DFT results

We ran r²SCAN on MnAl2O4 spinel in Fd-3m (-2.4% biaxial strain in the (001) plane) and found that its density is 4.270 g/cm³, its mean distance to the nearest neighbour is 1.911 Å, its shortest distance from Al to its first shell of neighbours is 1.897 Å, its longest distance from Al to its first shell of neighbours is 1.941 Å and its strain normal to the (001) plane is 2.853 %. In experiments on unstrained MnAl2O4 (galaxite, Fd-3m), the density is 4.078 g/cm³ (X-ray density).